{"formula": "fourth transition state in the aqueous cleavage of the Ge-O bond of Ge(OH)2F-OGe(OH)3 (a cluster model of GeO2) by acid hydrolysis with H3O⁺", "case": "3 further explicit waters, etchant at 1 mol/L, associative path; at this point: Ge-O breaks", "xc": "B3LYP-D4/C-PCM", "r(Ge–O_leaving) [Å]": 2.673, "imaginary frequency magnitude [cm^-1]": 54}
{"formula": "first intermediate in the aqueous cleavage of the Ge-O bond of Ge(OH)3-OSiH3 (a cluster model of SiGe's oxide) by H3PO4", "case": "3 further explicit waters, etchant at 1 mol/L, associative path; at this point: adduct", "xc": "B3LYP-D4/C-PCM", "r(Ge–O_leaving) [Å]": 1.835}
{"formula": "Ge(OH)3-OGeH3 in an aqueous medium", "case": "bond at the dash intact, prior to any attack", "xc": "B3LYP-D4/C-PCM", "r(Ge–O_leaving) [Å]": 1.753}
{"formula": "gaseous Ge(OH)", "xc": "PBE0-D3(BJ)", "central-atom-to-ligand Ge-O distance [Å]": 1.783, "IAO partial charge of the central Ge atom [e]": 0.39, "Bader charge of the central Ge atom [e]": 0.63}